Computed values

Compound  Space group  System  Functional  Remark  Result
Ta$_{2}$C  P$\bar{3}$m1, no. 164  Sn$_{\mathrm{i}}$ migration  DFT-r2SCAN  -  Bader charge of Sn in the lowest-energy configuration -0.86 e; magnetic moment of Sn in the lowest-energy state 0 μB; relaxation volume in the lowest-energy state 24.3 Å^3; d$_{min}$(Sn-Ta) in the lowest-energy configuration 2.45 Å
Mo$_{2}$C  Pbcn, no. 60  vacancy-assisted tin migration, substituting for Mo, with an Mo vacancy partner, cell setting a < c < b  DFT-r2SCAN  -  Bader charge of Sn in the lowest-energy configuration 0.23 e; magnetic moment of Sn in the lowest-energy state 0 μB; relaxation volume in the lowest-energy state 1.1 Å^3; d$_{min}$(Sn-C) in the lowest-energy configuration 2.68 Å; d$_{min}$(Sn-Mo) in the lowest-energy configuration 2.71 Å
ScAl  Pm$\bar{3}$m, no. 221  vacancy-assisted tin migration, starting from Sn_Sc + V_Sc, lowest-energy pair with Sn moved to the Al site  DFT-r2SCAN  -  Bader charge of Sn in the lowest-energy configuration -1.53 e; magnetic moment of Sn in the lowest-energy state 0 μB; relaxation volume in the lowest-energy state -10.7 Å^3; d$_{min}$(Sn-Sc) in the lowest-energy configuration 2.91 Å; d$_{min}$(Sn-Al) in the lowest-energy configuration 2.96 Å
Ta$_{5}$N$_{6}$  P6$_{3}$/mcm, no. 193  tin at the nitrogen position  DFT-r2SCAN  -  net Bader charge of tin 1.18 e; μ(Sn) 0 μB; Ω$_{rel}$ 9.6 Å^3; closest Sn-N contact 2.22 Å; closest Sn-Ta contact 2.74 Å
IrAl  Pm$\bar{3}$m, no. 221  vacancy-assisted tin migration, starting from Sn_Ir + V_Ir, lowest-energy pair with Sn moved to the Al site  DFT-r2SCAN  -  Bader charge of Sn in the lowest-energy configuration 0.70 e; magnetic moment of Sn in the lowest-energy state 0 μB; relaxation volume in the lowest-energy state 4.2 Å^3; d$_{min}$(Sn-Ir) in the lowest-energy configuration 2.60 Å; d$_{min}$(Sn-Al) in the lowest-energy configuration 2.77 Å
alpha-SnO  -  sodium at the tin position adjacent to the hydrogen interstitial, charge state 0  DFT-r2SCAN  -  Sn Bader charge (one atom, 3.3 Å from the defect center) 1.33 e; Sn Bader charge (one atom, 3.4 Å from the defect center) 1.31 e; O Bader charge (one atom, 3.7 Å from the defect center) -1.32 e; Sn Bader charge (one atom, 3.7 Å from the defect center) 1.27 e; O Bader charge (one atom, 3.8 Å from the defect center) -1.31 e; Sn Bader charge (one atom, 3.9 Å from the defect center) 1.32 e
TiSi$_{2}$  Cmcm, no. 63  tin at the silicon position, energetically preferred site among the inequivalent ones  DFT-r2SCAN  -  net Bader charge of tin -0.20 e; μ(Sn) 0 μB; Ω$_{rel}$ 10.9 Å^3; closest Sn-Si contact 2.63 Å; closest Sn-Ti contact 2.74 Å
PtAl$_{2}$  Fm$\bar{3}$m, no. 225  tin at the platinum position  DFT-r2SCAN  -  net Bader charge of tin -2.41 e; μ(Sn) 0 μB; Ω$_{rel}$ 12.7 Å^3; closest Sn-Al contact 2.76 Å
an extra Sn atom in amorphous In2O3  -  charge +4, mean over cells' lowest sites  DFT-r2SCAN  a learned potential made the glass  Q$_{B}$(Sn) 2.52 e; total magnetisation 0.0 μB